Crystal, Symmetry, System, Theory, Remark, Result
anatase TiO2, I41/amd, Al on Ti's site next to interstitial H, DFT-r2SCAN, -, (+/0) level relative to the valence band maximum 0.01 eV
BaPF7, P-1, Ba_i, DFT-HSE06, further charges may be stable, (2+/0) level relative to the valence band maximum 4.47 eV; (2+/0) level's depth below the conduction band minimum 4.22 eV